Calculated properties

Q: What does HSE06-D3//r2SCAN+rVV10 give for SiMe3(NMe2) adsorbed on bare monoclinic HfO2(001) (intact molecule, surface coverage 0.95 nm^-2) (remark: not checked against measurements; the surface is metastable, as it has a lower form; a bond of the surface opens)?
A: The energy of adsorption, negative when adsorption is favorable is -1.63 eV.

Q: What does vdW-DF2 give for OH adsorbed on Mo(110), with half a layer of O in threefold hollows (2×1) (coverage 0.89 per nm², intact) (remark: not checked against measurements)?
A: The energy of adsorption, negative when adsorption is favorable is -3.79 eV.

Q: What does RPA+rSE@PBEsol//r2SCAN+rVV10 give for H2S at the OH-terminated Si(111) surface, one OH per topmost Si (intact molecule, surface coverage 0.87 nm^-2) (remark: not checked against measurements; an idealized termination)?
A: The energy of adsorption, negative when adsorption is favorable is -0.42 eV.

Q: What does r2SCAN+rVV10//rev-vdW-DF2 give for adsorbed BH2N(CH3)2 on W(110) (remark: the same calculation in rev-vdW-DF2 missed its lab check)?
A: The Ead (negative = bound) is -3.13 eV and the formation energy relative to BH3(g), NH3(g), CH4(g) and H2(g) is -2.65 eV.

Task: estimate the RPBE//rev-vdW-DF2 result for CH3NH2 on the Al-terminated (100) surface of RuAl (remark: the same calculation in rev-vdW-DF2 missed its lab check; the program warned about an electronic state).
Answer: Ead (negative = bound) -0.62 eV and formation energy referenced to gas-phase CH4, NH3 and H2 0.54 eV

Task: estimate the RPBE-D3//r2SCAN+rVV10 result for SbH3 adsorbed on hydroxylated α-Al2O3(0001), with 15.3 bridging OH per nm² (coverage 0.73 per nm², intact) (remark: not checked against measurements).
Answer: energy of adsorption, negative when adsorption is favorable -0.43 eV

Task: estimate the optB88-vdW//rev-vdW-DF2 result for Hdmap adsorbed on Cu(111) (Hdmap: 1-dimethylamino-2-propanol) (remark: the same calculation in rev-vdW-DF2 missed its lab check).
Answer: Ead (negative = bound) -0.94 eV and formation energy relative to CH4(g), H2O(g), NH3(g) and H2(g) 3.55 eV

Q: What does r2SCAN+rVV10 give for B2H6 adsorbed on amorphous Si3N4 with 4.3 NH2 and 4.3 NH per nm² (intact molecule, surface coverage 0.86 nm^-2) (remark: not checked against measurements; one small patch, and a learned potential made the glass; the surface is metastable, as it has a lower form; at best metastable, as a reacted form is lower in r2SCAN+rVV10)?
A: The energy of adsorption, negative when adsorption is favorable is -0.39 eV.

Task: estimate the optB88-vdW//rev-vdW-DF2 result for CO2 on F-precovered Ir(111) (13.6 F/nm²) (A = 1.03 nm²) (remark: the same calculation in rev-vdW-DF2 missed its lab check on clean surfaces).
Answer: Ead (negative = bound) -0.83 eV

Task: estimate the r2SCAN+rVV10//rev-vdW-DF2 result for SiCl2I2 adsorbed on Si-terminated Mo3Si(110) (remark: the same calculation in rev-vdW-DF2 missed its lab check).
Answer: Ead (negative = bound) -2.05 eV and formation energy relative to HCl(g), SiH4(g), HI(g) and H2(g) -5.04 eV

Task: estimate the r2SCAN+rVV10//rev-vdW-DF2 result for SiH4 adsorbed on the N(CH3)2-precovered, Si-terminated C54-TiSi2(111) surface (3.7 N(CH3)2/nm²) (A = 1.36 nm²) (remark: the same calculation in rev-vdW-DF2 missed its lab check on clean surfaces; an adsorbed state may be short-lived; it may split as it lands).
Answer: Ead (negative = bound) -0.23 eV

Task: estimate the r2SCAN+rVV10//rev-vdW-DF2 result for Zn(C2H5)(acac)* on Rh(111) (acac: acetylacetonate) (remark: the same calculation in rev-vdW-DF2 missed its lab check; the slab's lower magnetic state isn't used).
Answer: Ead (negative = bound) -3.03 eV and E_form using solid Zn and CH4, H2O and H2 gases as references 4.85 eV

Task: estimate the RPBE-D3//r2SCAN+rVV10 result for RuCp2 adsorbed on 4H-SiC(0001), with one OH on each top Si atom (coverage 1.02 per nm², intact) (remark: not checked against measurements; an idealized termination).
Answer: energy of adsorption, negative when adsorption is favorable -0.51 eV

Q: What does rev-vdW-DF2//r2SCAN+rVV10 give for InMe3 adsorbed on bare α-MoO3(010) (intact molecule, surface coverage 0.77 nm^-2) (remark: not checked against measurements; the gap nearly closes, so it's sensitive to the cell and method; at best metastable, as a reacted form is lower in r2SCAN+rVV10)?
A: The energy of adsorption, negative when adsorption is favorable is -0.53 eV.

Q: What does RPBE-D3//r2SCAN+rVV10 give for AlMe3 adsorbed on fluorinated wurtzite ZnO(0001), with 5.6 bridging F per nm² (intact molecule, surface coverage 0.92 nm^-2) (remark: not checked against measurements; the slab has an unscreened polarization field; counts from the monomer, though the vapour can be largely dimers; at best metastable, as a reacted form is lower in r2SCAN+rVV10; a bond of the surface opens)?
A: The energy of adsorption, negative when adsorption is favorable is -1.80 eV.

Q: What does vdW-DF2 give for trisilylamine adsorbed on bare CoSi2(111), ending in a Si-Co-Si trilayer (intact molecule, surface coverage 0.91 nm^-2) (remark: not checked against measurements; at best metastable, as a reacted form is lower in r2SCAN+rVV10)?
A: The energy of adsorption, negative when adsorption is favorable is -0.48 eV.

Q: What does RPBE-D3//r2SCAN+rVV10 give for HfBr4 on amorphous SiO2 with 4.1 OH/nm² (intact molecule, surface coverage 0.69 nm^-2) (remark: the same calculation in r2SCAN+rVV10 missed its lab check; distant slab atoms move, so it may depend on the cell's size; one small patch, and a learned potential made the glass; the surface is metastable, as it has a lower form)?
A: The energy of adsorption, negative when adsorption is favorable is -0.88 eV.

Task: estimate the optB88-vdW//rev-vdW-DF2 result for surface-bound CH3F on (001)-oriented, Mo/N-terminated beta-phase Mo2N (remark: the same calculation in rev-vdW-DF2 missed its lab check).
Answer: Ead (negative = bound) -0.54 eV and formation energy referenced to gas-phase CH4, HF and H2 0.54 eV

Q: What does r2SCAN+rVV10 give for ClF3 adsorbed on Ge(100)-(2×1), with one H on each dimer atom (coverage 0.78 per nm², intact) (remark: not checked against measurements; at best metastable, as a reacted form is lower in r2SCAN+rVV10)?
A: The energy of adsorption, negative when adsorption is favorable is -0.55 eV.

Q: What does r2SCAN+rVV10 give for AlMe3 adsorbed on amorphous Ta2O5 with 4.7 OH per nm² (intact molecule, surface coverage 0.79 nm^-2) (remark: not checked against measurements; one small patch, and a learned potential made the glass; counts from the monomer, though the vapour can be largely dimers; the surface is metastable, as it has a lower form)?
A: The energy of adsorption, negative when adsorption is favorable is -1.79 eV.

Task: estimate the ωB97M-V//r2SCAN+rVV10 result for clean anatase TiO2(101) with adsorbed SiH2I2 (intact molecule, surface coverage 0.86 nm^-2) (remark: not checked against measurements; at best metastable, as a reacted form is lower in r2SCAN+rVV10).
Answer: energy of adsorption, negative when adsorption is favorable -0.97 eV

Q: What does r2SCAN+rVV10//rev-vdW-DF2 give for SiHCl3 adsorbed on Ru/Si-terminated CsCl-type RuSi(110) (remark: the same calculation in rev-vdW-DF2 missed its lab check; some starts fell apart, so it may be short-lived)?
A: The Ead (negative = bound) is -0.52 eV and the formation energy referenced to gas-phase HCl, SiH4 and H2 is -3.06 eV.

Task: estimate the ωB97M-V//r2SCAN+rVV10 result for RuCp2 adsorbed on hydroxylated bixbyite In2O3(111), with 3.4 bridging OH per nm² (intact molecule, surface coverage 0.56 nm^-2) (remark: not checked against measurements).
Answer: energy of adsorption, negative when adsorption is favorable -1.00 eV

Task: estimate the rev-vdW-DF2 result for AlH3(N(CH3)3) adsorbed on Al/Ni-terminated NiAl(110) precovered with 1.2 acac per nm² (1.64 nm² cell, acac: acetylacetonate) (remark: this method missed its lab check on clean surfaces).
Answer: Ead (negative = bound) -1.90 eV

Q: What does RPBE//rev-vdW-DF2 give for Ru(cymene)(chd) adsorbed on Ru(0001) precovered with 3.8 NH per nm² (1.59 nm² cell, chd: 1,3-cyclohexadiene, cymene: p-cymene) (remark: the same calculation in rev-vdW-DF2 missed its lab check on clean surfaces)?
A: The Ead (negative = bound) is 0.47 eV.

Task: estimate the optB88-vdW//rev-vdW-DF2 result for C2H4 on the Si-terminated (111) surface of NiSi2 (remark: the same calculation in rev-vdW-DF2 missed its lab check).
Answer: Ead (negative = bound) -1.15 eV and formation energy relative to CH4(g) and H2(g) 1.17 eV

Task: estimate the ωB97M-V//r2SCAN+rVV10 result for atomic N adsorbed on bare hexagonal La2O3(0001) (coverage of 0.83 × 10¹⁴ cm⁻²) (remark: not checked against measurements; a bond of the surface opens).
Answer: energy of adsorption, negative when adsorption is favorable -1.85 eV and energy of adsorption from half an isolated N2 molecule 3.15 eV

Task: estimate the RPA@PBEsol//r2SCAN+rVV10 result for H2S adsorbed on bare bixbyite Y2O3(111) (coverage 0.52 per nm², intact) (remark: not checked against measurements; at best metastable, as a reacted form is lower in r2SCAN+rVV10).
Answer: energy of adsorption, negative when adsorption is favorable -0.28 eV

Task: estimate the optB88-vdW//rev-vdW-DF2 result for CH3Cl adsorbed on the N/Ti-terminated TiN(100) surface (remark: the same calculation in rev-vdW-DF2 missed its lab check).
Answer: Ead (negative = bound) -0.53 eV and formation energy referenced to gas-phase CH4, HCl and H2 0.29 eV

Q: What does HSE06-D3//r2SCAN+rVV10 give for Zr(NMe2)4 adsorbed on bare InP(110) (intact molecule, surface coverage 0.68 nm^-2) (remark: the same calculation in r2SCAN+rVV10 missed its lab check)?
A: The energy of adsorption, negative when adsorption is favorable is -2.41 eV.

Task: estimate the r2SCAN+rVV10 result for AlMe2Cl adsorbed on AlN(10-10), with one F on each top Al and one H on each top N (intact molecule, surface coverage 1.08 nm^-2) (remark: not checked against measurements; counts from the monomer, though the vapour can be largely dimers).
Answer: energy of adsorption, negative when adsorption is favorable -1.18 eV

Q: What does RPBE-D3//r2SCAN+rVV10 give for methanol on the bare MgO(100) surface (intact molecule, surface coverage 0.71 nm^-2)?
A: The energy of adsorption, negative when adsorption is favorable is -0.65 eV.